DFT results

Ba5V5O14 (P-3m1), Lu substituting for Ba (9-fold site), 1 in 5 | AM05 | density of states within about 0.4 eV of the Fermi level: 0.396 states/eV per atom | spin polarisation near the Fermi level: 31.92 % | net spin moment of the cell: 5.393 μB | largest spin moment on one atom: 1.914 μB
AlC$_{3}$Nb$_{4}$ (P6$_{3}$/mmc), Li$_{\mathrm{Al}}$, 25% Li doping | LDA | density of states within about 0.4 eV of the Fermi level: 0.331 states/eV per atom
orthorhombic tantalum rhenium selenide (Ta3ReSe8) (Imm2) | rev-vdW-DF2 | density of states within about 0.4 eV of the Fermi level: 0.385 states/eV per atom
As$_{3}$Ga$_{3}$Sc$_{10}$ (P$\bar{6}$2m), Ti$_{\mathrm{Sc}}$ (next to 3 As, 3 Ga and 2 Sc), 10% Ti doping | r2SCAN-L (remark: doubtful: the average over energy may be far from the value at the Fermi level itself, and can even change the other way) | density of states within about 0.4 eV of the Fermi level: 0.768 states/eV per atom
CaCu4In8 (C2/m), neutral In vacancy (site 1 of 4), 26-atom cell | r²SCAN | density of states within about 0.4 eV of the Fermi level: 0.310 states/eV per atom
Ca$_{2}$PdRh (Fm$\bar{3}$m) | PBEsol | density of states within about 0.4 eV of the Fermi level: 0.404 states/eV per atom
HfV2B6 (P-31m), Al substituting for B, 1 in 18 | r²SCAN | density of states within about 0.4 eV of the Fermi level: 0.393 states/eV per atom
Cu$_{3}$Ge$_{4}$PtSr$_{2}$ (C222), Al$_{\mathrm{Ge}}$ (site 3 of 3), 1 out of 12 | SOGGA | density of states within about 0.4 eV of the Fermi level: 0.436 states/eV per atom
Ag$_{2}$MgZn (Fm$\bar{3}$m), Cd$_{\mathrm{Mg}}$, 1 out of 8 | PBEsol | density of states within about 0.4 eV of the Fermi level: 0.271 states/eV per atom
Au$_{3}$Cu$_{3}$Ga (P6$_{3}$/m) | r²SCAN | density of states within about 0.4 eV of the Fermi level: 0.275 states/eV per atom
Ca$_{2}$Pd$_{3}$Zn (R$\bar{3}$m), Y$_{\mathrm{Ca}}$, 1 out of 8 | BLYP | density of states within about 0.4 eV of the Fermi level: 0.385 states/eV per atom
AlGeNi (F$\bar{4}$3m), Co$_{\mathrm{Ni}}$, 1 out of 8 | PBEsol | density of states within about 0.4 eV of the Fermi level: 0.385 states/eV per atom
AsBa$_{4}$ (Pm$\bar{3}$m), Ge$_{\mathrm{As}}$, 12.5% Ge doping | PBEsol | density of states within about 0.4 eV of the Fermi level: 1.326 states/eV per atom
PSnTe$_{2}$Y$_{4}$ (P2/m), neutral P$_{\mathrm{Te}}$ (site 2 of 2), supercell size: 32 atoms | LDA | density of states within about 0.4 eV of the Fermi level: 0.305 states/eV per atom
C$_{2}$InSc$_{4}$Sn (P$\bar{6}$m2), Nb$_{\mathrm{Sc}}$ (site 1 of 2), 1 out of 16 | PBEsol | density of states within about 0.4 eV of the Fermi level: 0.494 states/eV per atom
CaPd$_{6}$Ta (P4/mmm), neutral H$_{\mathrm{i}}$, supercell size: 32 atoms | r²SCAN (remark: doubtful) | density of states within about 0.4 eV of the Fermi level: 0.189 states/eV per atom
CNNb$_{2}$ (P$\bar{6}$m2), neutral Va$_{\mathrm{Nb}}$ (next to 6 N), supercell size: 32 atoms | vdW-DF-C09 | density of states within about 0.4 eV of the Fermi level: 0.414 states/eV per atom
CuSc$_{3}$Si$_{2}$Zn$_{3}$ (P31m), neutral Sc$_{\mathrm{Zn}}$, supercell size: 27 atoms | PBEsol | density of states within about 0.4 eV of the Fermi level: 0.416 states/eV per atom
C$_{5}$Hf$_{2}$NbTa$_{2}$ (I4/mmm), neutral Va$_{\mathrm{Nb}}$, supercell size: 50 atoms | r2SCAN+SOC | density of states within about 0.4 eV of the Fermi level: 0.218 states/eV per atom
S$_{4}$SnTi (P2$_{1}$/c) | PBEsol | density of states within about 0.4 eV of the Fermi level: 0.416 states/eV per atom | shear modulus (Hill average): 37.29 GPa | Young's modulus (Hill average): 98.65 GPa | Poisson's ratio (Hill average): 0.323 | longitudinal speed of sound in a polycrystal: 5.750 km/s | transverse speed of sound in a polycrystal: 2.941 km/s
BaPdSn (P213), neutral Pd vacancy, 24-atom cell | BLYP | density of states within about 0.4 eV of the Fermi level: 0.436 states/eV per atom
AsCu$_{5}$Sn (P4/mmm) | r²SCAN | density of states within about 0.4 eV of the Fermi level: 0.261 states/eV per atom
Au$_{6}$Cu$_{2}$Ga (C2/m), neutral Au$_{\mathrm{Ga}}$, supercell size: 36 atoms | HISS | density of states within about 0.4 eV of the Fermi level: 0.220 states/eV per atom
Mo$_{3}$S$_{7}$TaTe (P3m1), neutral Va$_{\mathrm{S}}$ (site 1 of 7), supercell size: 36 atoms | rVV10 | density of states within about 0.4 eV of the Fermi level: 0.174 states/eV per atom